DFT results

According to DFT-r2SCAN, Sc3Au4Ga4 (space group Immm, no. 71) has a scandium 3d occupation number per atom of 1.8, an occupied Sc 3d band centre relative to EF of -2.27 eV, a gold 5d occupation number per atom of 9.6, an occupied Au 5d band centre relative to EF of -5.30 eV, a gallium 4s occupation number per atom of 1.2 and an occupied Ga 4s band centre relative to EF of -7.02 eV.
At the r²SCAN+U level, Pu2Br3F (space group C2/m) shows a plutonium 6d occupation number per atom of 1.0, an occupied Pu 6d band center relative to the valence band maximum of -5.76 eV, a plutonium 5f occupation number per atom of 5.9, an occupied Pu 5f band center relative to the valence band maximum of -0.64 eV, a bromine 4p occupation number per atom of 5.3 and an occupied Br 4p band center relative to the valence band maximum of -5.30 eV.
According to r²SCAN+rVV10, C12H13NO3S (space group P2_1, no. 4) has a carbon 2p occupation number per atom of 2.7, an occupied C 2p band center relative to the valence band maximum of -4.63 eV, a hydrogen 1s occupation number per atom of 0.7, an occupied H 1s band center relative to the valence band maximum of -5.16 eV, an oxygen 2p occupation number per atom of 4.5 and an occupied O 2p band center relative to the valence band maximum of -3.50 eV.
According to DFT-r2SCAN, Y3Mg2Zr2 (space group Cmmm, no. 65) has an yttrium 4d occupation number per atom of 2.2, an occupied Y 4d band centre relative to EF of -1.12 eV, a zirconium 4d occupation number per atom of 3.2 and an occupied Zr 4d band centre relative to EF of -1.21 eV.
At the DFT-r2SCAN level, LiMgInMo3O12 (space group P-1, no. 2) shows an indium 5s occupation number per atom of 0.5, an occupied In 5s band center relative to the valence band maximum of -5.57 eV, an indium 5p occupation number per atom of 0.7, an occupied In 5p band center relative to the valence band maximum of -3.93 eV, a molybdenum 4d occupation number per atom of 3.4 and an occupied Mo 4d band center relative to the valence band maximum of -3.68 eV.
According to DFT-r2SCAN, Rh3CuAl4 (space group Pmmm, no. 47) has a rhodium 4d occupation number per atom of 8.5, an occupied Rh 4d band centre relative to EF of -3.30 eV, a copper 3d occupation number per atom of 9.7, an occupied Cu 3d band centre relative to EF of -3.93 eV, an aluminum 3p occupation number per atom of 2.2 and an occupied Al 3p band centre relative to EF of -4.53 eV.
At the r²SCAN+rVV10 level, Tl3IrF7 (space group Cm, no. 8) shows a thallium 6s occupation number per atom of 1.8, an occupied Tl 6s band center relative to the valence band maximum of -3.15 eV, a thallium 6p occupation number per atom of 0.5, an occupied Tl 6p band center relative to the valence band maximum of -3.89 eV, an iridium 5d occupation number per atom of 6.5 and an occupied Ir 5d band center relative to the valence band maximum of -3.38 eV.
According to DFT-r2SCAN, LaRuGa (space group Pnma, no. 62) has a lanthanum 5d occupation number per atom of 2.3, an occupied La 5d band centre relative to EF of -2.31 eV, a lanthanum 4f occupation number per atom of 0.2, an occupied La 4f band centre relative to EF of -1.48 eV, a ruthenium 4d occupation number per atom of 7.4 and an occupied Ru 4d band centre relative to EF of -1.87 eV.
At the r²SCAN+rVV10 level, LaTe2 (space group P4/nmm, no. 129) shows a lanthanum 5d occupation number per atom of 1.9, a lanthanum 4f occupation number per atom of 0.2, an occupied La 4f band centre relative to EF of -1.99 eV, a tellurium 5s occupation number per atom of 1.7, an occupied Te 5s band centre relative to EF of -11.32 eV and a tellurium 5p occupation number per atom of 4.3.
At the DFT-r2SCAN level, Pt12CuIn3 (space group P4/mmm, no. 123) shows an indium 5p occupation number per atom of 2.1 and an occupied In 5p band centre relative to EF of -4.77 eV.
At the r²SCAN+rVV10 level, K2AgGeBr6 (space group P21/c) shows a potassium 3p occupation number per atom of 6.0, an occupied K 3p band centre relative to EF of -13.23 eV, a silver 4d occupation number per atom of 9.8, an occupied Ag 4d band centre relative to EF of -3.40 eV, a germanium 4s occupation number per atom of 1.7 and an occupied Ge 4s band centre relative to EF of -7.30 eV.
According to DFT-r2SCAN, BaAu2Ga (space group Pnma, no. 62) has a barium 5p occupation number per atom of 6.0, an occupied Ba 5p band centre relative to EF of -13.95 eV, a gold 5d occupation number per atom of 9.7, an occupied Au 5d band centre relative to EF of -4.73 eV, a gallium 4s occupation number per atom of 1.5 and an occupied Ga 4s band centre relative to EF of -6.33 eV.
At the DFT-r2SCAN level, ScPt3In2 (space group Cmmm) shows a scandium 3d occupation number per atom of 1.8, an occupied Sc 3d band centre relative to EF of -3.18 eV, a platinum 5d occupation number per atom of 9.0, an occupied Pt 5d band centre relative to EF of -3.69 eV, an indium 5s occupation number per atom of 1.1 and an occupied In 5s band centre relative to EF of -6.93 eV.
At the DFT-r2SCAN level, Sr2Mg4InGe3 (space group P-4m2, no. 115) shows a germanium 4p occupation number per atom of 4.2 and an occupied Ge 4p band centre relative to EF of -1.98 eV.
According to DFT-r2SCAN, Ho3Ir3Ga8 (space group Immm, no. 71) has a gallium 4p occupation number per atom of 2.2 and an occupied Ga 4p band centre relative to EF of -3.58 eV.
According to DFT-r2SCAN, WGa4 (space group Im-3m) has a tungsten 5d occupation number per atom of 5.4, an occupied W 5d band centre relative to EF of -1.87 eV, a gallium 4s occupation number per atom of 1.1, an occupied Ga 4s band centre relative to EF of -5.66 eV, a gallium 4p occupation number per atom of 1.8 and an occupied Ga 4p band centre relative to EF of -2.76 eV.
According to r²SCAN+U, LiTlNpBr5 (space group C2/c, no. 15) has a thallium 6s occupation number per atom of 2.0, an occupied Tl 6s band center relative to the valence band maximum of -4.22 eV, a thallium 6p occupation number per atom of 0.7, a neptunium 6d occupation number per atom of 1.7, a neptunium 5f occupation number per atom of 4.2 and an occupied Np 5f band center relative to the valence band maximum of -0.43 eV.
According to DFT-r2SCAN, LaFeSn (space group P4/nmm, no. 129) has a tin 5s occupation number per atom of 1.4, an occupied Sn 5s band centre relative to EF of -7.70 eV, a tin 5p occupation number per atom of 3.2 and an occupied Sn 5p band centre relative to EF of -2.35 eV.
According to DFT-r2SCAN, ErAu2 (space group I4/mmm, no. 139) has an erbium 5d occupation number per atom of 2.3, an occupied Er 5d band centre relative to EF of -3.16 eV, a gold 5d occupation number per atom of 9.6 and an occupied Au 5d band centre relative to EF of -4.93 eV.
At the DFT-r2SCAN level, Zr4PdAs (space group P4/mcc, no. 124) shows a zirconium 4d occupation number per atom of 3.1, an occupied Zr 4d band centre relative to EF of -1.63 eV, a palladium 4d occupation number per atom of 9.1, an occupied Pd 4d band centre relative to EF of -3.96 eV, an arsenic 4s occupation number per atom of 1.5 and an occupied As 4s band centre relative to EF of -12.01 eV.
According to DFT-r2SCAN, Nb3Rh2In3 (space group P-62m) has a niobium 4d occupation number per atom of 4.2, an occupied Nb 4d band centre relative to EF of -2.47 eV, a rhodium 4d occupation number per atom of 8.2, an occupied Rh 4d band centre relative to EF of -3.20 eV, an indium 5s occupation number per atom of 1.0 and an occupied In 5s band centre relative to EF of -6.45 eV.
At the r²SCAN+rVV10 level, C9H10ClNO3S (space group P-1, no. 2) shows a carbon 2p occupation number per atom of 2.8, an occupied C 2p band center relative to the valence band maximum of -4.39 eV, a hydrogen 1s occupation number per atom of 0.7, an occupied H 1s band center relative to the valence band maximum of -5.26 eV, an oxygen 2p occupation number per atom of 4.7 and an occupied O 2p band center relative to the valence band maximum of -3.37 eV.
At the DFT-r2SCAN level, Cr2As3 (space group C2/m, no. 12) shows a chromium 3d occupation number per atom of 5.0, an occupied Cr 3d band centre relative to EF of -2.14 eV, an arsenic 4s occupation number per atom of 1.7, an occupied As 4s band centre relative to EF of -10.88 eV, an arsenic 4p occupation number per atom of 3.5 and an occupied As 4p band centre relative to EF of -3.06 eV.
According to DFT-r2SCAN, Zr3Ni2Zn3 (space group P-62m, no. 189) has a zirconium 4d occupation number per atom of 3.4, an occupied Zr 4d band centre relative to EF of -2.22 eV, a nickel 3d occupation number per atom of 8.8, an occupied Ni 3d band centre relative to EF of -2.55 eV, a zinc 3d occupation number per atom of 9.9 and an occupied Zn 3d band centre relative to EF of -7.25 eV.